Computed values

Crystal	Symmetry	Theory	Electron effective mass at 13° from [1−10] [m_e]	Electron effective mass at 24° from the a axis [m_e]
C$_{15}$H$_{12}$BrFN$_{2}$O$_{4}$	P1, no. 1	r2SCAN+rVV10	3.8	12